First-principles data

We ran PBEsol+DMFT on Ca2VO3 (C2/m) and found that its largest lasting moment of a d shell in the paramagnet is 2.917 μB and its largest instantaneous moment of a d shell is 2.992 μB. When a chromium atom occupying a silver lattice site in 3R-silver indium oxide (14.3% Cr-doped) is calculated with PBEsol+DMFT, the largest lasting moment of a d shell in the paramagnet is 4.709 μB and the largest instantaneous moment of a d shell is 4.741 μB. When the (001) surface of pyrite PdN2 (Pa-3) (4.8 Å film) is calculated with PBEsol+DMFT, the largest lasting moment of a d shell in the paramagnet is 0.000 μB and the largest instantaneous moment of a d shell is 0.872 μB. We ran PBEsol+DMFT on Ni$_{3}$Fe$_{2}$Mn (P4/nmm, #129) and found that its largest lasting moment of a d shell in the paramagnet is 2.763 μB and its largest instantaneous moment of a d shell is 3.158 μB. When CoYC (P4$_{2}$/mmc, #131) is calculated with PBEsol+DMFT, the largest lasting moment of a d shell in the paramagnet is 0.720 μB and the largest instantaneous moment of a d shell is 1.555 μB. We ran PBEsol+DMFT on CuPdPtFe (I-4m2, #119) and found that its largest lasting moment of a d shell in the paramagnet is 2.878 μB and its largest instantaneous moment of a d shell is 3.009 μB. When a tantalum atom occupying a scandium lattice site (15-fold site) in Ni$_{12}$Sc$_{2}$P$_{7}$ (P-6, #174) (substituted fraction x = 1/4) is calculated with PBEsol+DMFT, the largest lasting moment of a d shell in the paramagnet is 0.058 μB and the largest instantaneous moment of a d shell is 1.004 μB. We ran PBEsol+DMFT on a (100)-oriented surface of Ga$_{4}$Ti$_{2}$Ca (I4/mmm, #139) (3.4 Å thick) and found that its largest lasting moment of a d shell in the paramagnet is 0.325 μB, its largest instantaneous moment of a d shell is 1.712 μB and its mass enhancement of the quasiparticles is 1.169. When an iron atom occupying a nickel lattice site in Al$_{4}$NiCoIr$_{2}$ (P4/mmm, #123) (substituted fraction x = 1/4) is calculated with PBEsol+DMFT, the largest lasting moment of a d shell in the paramagnet is 0.466 μB and the largest instantaneous moment of a d shell is 1.632 μB. We ran PBEsol+DMFT on Co$_{2}$NbV$_{3}$ (P4/mmm, #123) and found that its largest lasting moment of a d shell in the paramagnet is 0.588 μB, its largest instantaneous moment of a d shell is 1.965 μB and its mass enhancement of the quasiparticles is 1.606. We ran PBEsol+DMFT on Fe$_{11}$Si$_{5}$ (Pm-3m, #221) and found that its largest lasting moment of a d shell in the paramagnet is 2.375 μB and its largest instantaneous moment of a d shell is 2.631 μB. We ran PBEsol+DMFT on In substituting for Au in Pd9Au2Ag (P4/mmm) (1 in 4) and found that its largest lasting moment of a d shell in the paramagnet is 0.093 μB and its largest instantaneous moment of a d shell is 0.693 μB. We ran PBEsol+DMFT on a (100)-oriented surface of RhLaSi$_{2}$ (P2$_{1}$/m, #11) (8.8 Å thick) and found that its largest lasting moment of a d shell in the paramagnet is 0.000 μB, its largest instantaneous moment of a d shell is 1.182 μB and its mass enhancement of the quasiparticles is 1.020. We ran PBEsol+DMFT on a titanium atom occupying a manganese lattice site in MnLi$_{2}$Br$_{5}$ (Cm, #8) (substituted fraction x = 1/4) and found that its largest lasting moment of a d shell in the paramagnet is 4.625 μB and its largest instantaneous moment of a d shell is 4.668 μB. When an indium atom occupying a germanium lattice site in NiLa$_{2}$GeO$_{6}$ (C2/m, #12) (substituted fraction x = 1/4) is calculated with PBEsol+DMFT (remark: not the ground state), the largest lasting moment of a d shell in the paramagnet is 1.827 μB and the largest instantaneous moment of a d shell is 1.880 μB. When an indium atom occupying a chromium lattice site in L12-ordered Pt$_{3}$Cr (substituted fraction x = 1/8) is calculated with PBEsol+DMFT, the largest lasting moment of a d shell in the paramagnet is 3.634 μB and the largest instantaneous moment of a d shell is 3.854 μB. When CrCoP (Pnma) is calculated with PBEsol+DMFT, the largest lasting moment of a d shell in the paramagnet is 1.275 μB and the largest instantaneous moment of a d shell is 2.324 μB. We ran PBEsol+DMFT on a neutral Fe-on-Nb antisite in Ba2FeNbO6 (P4/mmm) (40-atom cell) (remark: not the ground state) and found that its largest lasting moment of a d shell in the paramagnet is 4.688 μB and its largest instantaneous moment of a d shell is 4.718 μB. We ran PBEsol+DMFT on a platinum atom occupying a rhodium lattice site in C15 Rh$_{2}$La (substituted fraction x = 1/16) and found that its largest lasting moment of a d shell in the paramagnet is 0.061 μB and its largest instantaneous moment of a d shell is 1.250 μB. We ran PBEsol+DMFT on a neutral Ge-on-Co antisite (site 2 of 2) in CoGeO3 (C2/c) (40-atom cell) and found that its largest lasting moment of a d shell in the paramagnet is 2.886 μB and its largest instantaneous moment of a d shell is 2.907 μB. When a nickel atom occupying a vanadium lattice site in α-VSr$_{2}$O$_{4}$ (I4/mmm, #139) (substituted fraction x = 1/5) is calculated with PBEsol+DMFT, the largest lasting moment of a d shell in the paramagnet is 1.786 μB and the largest instantaneous moment of a d shell is 1.851 μB. We ran PBEsol+DMFT on the (100) surface of TiGeO4 (I-4m2) (3.7 Å film) and found that its largest lasting moment of a d shell in the paramagnet is 0.000 μB and its largest instantaneous moment of a d shell is 1.191 μB. We ran PBEsol+DMFT on NiMg$_{2}$O$_{4}$ (Cmmm, #65) and found that its largest lasting moment of a d shell in the paramagnet is 0.026 μB and its largest instantaneous moment of a d shell is 1.179 μB. We ran PBEsol+DMFT on SnInNi$_{3}$S$_{2}$ (R-3m, #166) and found that its largest lasting moment of a d shell in the paramagnet is 0.061 μB and its largest instantaneous moment of a d shell is 0.982 μB. When Mo$_{3}$FeB$_{4}$ (Pm, #6) is calculated with PBEsol+DMFT, the largest lasting moment of a d shell in the paramagnet is 1.135 μB, the largest instantaneous moment of a d shell is 1.998 μB and the mass enhancement of the quasiparticles is 2.098. When a neutral oxygen vacancy defect (site 1 of 3) in SnMn$_{4}$O$_{8}$ (C2/m, #12) (26 atoms per supercell) is calculated with PBEsol+DMFT (remark: not the ground state), the largest lasting moment of a d shell in the paramagnet is 4.055 μB and the largest instantaneous moment of a d shell is 4.146 μB. When ZnAl$_{5}$Fe$_{8}$Ge$_{2}$ (I4mm, #107) (large pair separation) is calculated with PBEsol+DMFT, the largest lasting moment of a d shell in the paramagnet is 1.478 μB and the largest instantaneous moment of a d shell is 2.091 μB. When Mo substituting for Cu in L11 PtCu (R-3m) (1 in 16) is calculated with PBEsol+DMFT, the largest lasting moment of a d shell in the paramagnet is 0.765 μB and the largest instantaneous moment of a d shell is 1.930 μB. We ran PBEsol+DMFT on Li substituting for Cu in T′-La2CuO4 (I4/mmm) (1 in 5) and found that its largest lasting moment of a d shell in the paramagnet is 0.254 μB and its largest instantaneous moment of a d shell is 0.828 μB. We ran PBEsol+DMFT on A15 RhCr$_{3}$ and found that its largest lasting moment of a d shell in the paramagnet is 0.532 μB, its largest instantaneous moment of a d shell is 2.106 μB and its mass enhancement of the quasiparticles is 1.519. When FeGa3 (P42/mnm) is calculated with PBEsol+DMFT, the largest lasting moment of a d shell in the paramagnet is 0.057 μB and the largest instantaneous moment of a d shell is 1.671 μB. We ran PBEsol+DMFT on a neutral silver vacancy defect in Al$_{3}$AgTi$_{2}$ (R-3m, #166) (24 atoms per supercell) and found that its largest lasting moment of a d shell in the paramagnet is 0.585 μB and its largest instantaneous moment of a d shell is 1.733 μB.